Calculated properties

Q: What does LDA give for TaNb$_3$Pt [Cm, monoclinic] (remark: doubtful: it includes the strain energy of another functional's geometry)?
A: The energy of mixing from Ta4Pt and Nb4Pt in the I4/m structure is -1.839 meV/atom.